DFT results

bare (0001)-oriented cobalt surface, surface Co atom (bonded to 9 Co, and to N and C of the adsorbate; 0.2 Å above the adsorbate-free surface's top heavy atom) beside the adsorbed product of the step NMe2* → MeN=CH2* + H* (earlier: NMe2 is adsorbed alone), coverage 1.19 per nm² / RPBE ΔSCF on r2SCAN+rVV10 geometries (remark: its lab check passed, but had no case like this; the product may have lower forms; about the mean of a spin-split line) / Co 2p3/2 BE shift from the substrate signal: 0.05 eV